Ba3SrHf2S8 (C2) by MACE-MPA-0 (machine-learned potential) -> formation energy -1.86 eV per atom
ordered Zn0.25Mg0.75 (P-6m2) by DFT (r2SCAN) -> resistivity times mean free path, ρλ (in the basal plane) 10.92 10⁻¹⁶ Ω m², resistivity times mean free path, ρλ (along c) 10.49 10⁻¹⁶ Ω m²
SrMgGa3 (I-4m2) by HSE12 -> elastic constant C33 111.5 GPa, elastic constant C44 48.07 GPa, Poisson's ratio (Hill average) 0.180, longitudinal speed of sound in a polycrystal 4.672 km/s, transverse speed of sound in a polycrystal 2.919 km/s, elastic Debye temperature 340.6 K
YAgTe2 (P-3m1) by DFT (r2SCAN) (remark: without LO-TO splitting) -> highest zone-center phonon 179 cm⁻¹